Simulation summary

1. 4H-silicon carbide (P6$_3$mc), defect pair of F at an interstitial site and a Si-on-C antisite defect ($\mathrm{F_{i}}$–$\mathrm{Si_{C}}$), lowest-energy configuration for each charge state: DD-r2SCAN (remark: not checked against measurements) algebraically smallest eigenvalue of P$_{ij}$, the elastic dipole tensor, in the -1 charge state with E$_F$ at the valence-band edge (positive if the crystal expands) 31.5 eV, middle eigenvalue of the elastic dipole tensor, charge state -1, E$_F$ at the valence band maximum (positive for lattice expansion) 33.7 eV, most positive principal value of the elastic dipole tensor for charge state -1, Fermi level pinned at the VBM (positive for an expansive defect) 40.1 eV